Simulation summary

According to LDA on r2SCAN+rVV10 geometries, a freestanding (011)-oriented Hf0.5Zr0.5O2 thin film 5 cation layers thick, cut from the ferroelectric orthorhombic Pca2_1 phase (polar c axis, layer-by-layer Hf/Zr ordering, no adsorbates) (remark: not checked against measurements; it may have no barrier to the lower form; only metastable) has a vacuum level of the positively polarized surface relative to the negatively polarized surface of -1.30 eV.